DFT results

* α-gallium sesquioxide, C on the O site (C_O), q = +4, off-site relaxation to a geometry resembling C_i + neighboring vacancy: GGA-PBEsol distance from C to O (the 2 nearest O among the neighbors of C and of its starting site) 1.32 Å, stretching force constant between C and O (the 2 nearest O among the neighbors of C and of its starting site) 28.8 eV/Å², distance from C to Ga (the 2 nearest Ga among the neighbors of C and of its starting site) 2.82 Å, stretching force constant between C and Ga (the 2 nearest Ga among the neighbors of C and of its starting site) 0.1 eV/Å², distance from C to Ga (the 3rd to 4th nearest Ga among the neighbors of C and of its starting site) 3.02 Å, stretching force constant between C and Ga (the 3rd to 4th nearest Ga among the neighbors of C and of its starting site) 0.4 eV/Å²
* corundum (aluminum(III) oxide), C at an interstitial site (C_i), charge state +4: r²SCAN distance from C to O (the 3 nearest O) 1.29 Å, stretching force constant between C and O (the 3 nearest O) 34.3 eV/Å²